1. intermetallic CaY3Pt8 in P3m1: r2SCAN enthalpy of formation -1.08 eV atom⁻¹
2. intermetallic CoPd4Au in Pmmm: r2SCAN d ln μ/d ln V of the magnetic moment μ -0.16, bulk modulus B 171 GPa